First-principles data

Compound  Symmetry  System  Theory  γ$_{surf}$ [J/m2]
NaAg$_4$Br$_5$  C2/m  (100) slab, t$_{film}$ = 17.9 Å  PET-OMat-S (machine-learned potential)  0.14
HfSiSe  P4/nmm  (100) surface, 5.4 Å film  PET-OMat-S (machine-learned potential)  1.63